The reaction Y-O-H* + LaCp3 → Y-O-La(C5H5)2* + CpH (next cycle's ligand exchange; following O-H* + YCp3 → O-Y(C5H5)2* + CpH and then O-Y(C5H5)2* + H2O → O-Y(C5H5)(OH)* + CpH and then O-Y(C5H5)(OH)* + H2O → O-Y(OH)2* + CpH; the grafted Y is bonded to three O and one OH of the surface) on (101) face of α-cristobalite (SiO2) bearing 4.9 single silanols (≡Si–OH) per square nanometre (1.63 nm² supercell) was studied in r2SCAN+rVV10 (remark: a surface group had already gained or lost an atom, unlike in the equation; the starting fragment isn't quite the equation's), where its length of the new La-O bond in the product equals 2.09 Å.